DFT results

* single manganese atom on the clean, distorted (100) face of cubic TaN: rev-vdW-DF2 (remark: a soft, vacancy-free slab, unlike the real crystal) distance to the nearest N atom (at the easiest hop's saddle) 2.60 Å, height above the clean surface's outermost atom (at the easiest hop's saddle) 1.71 Å, Bader charge (at the easiest hop's saddle) 0.14 e, magnitude of its Hirshfeld spin moment (at the easiest hop's saddle) 4.36 μB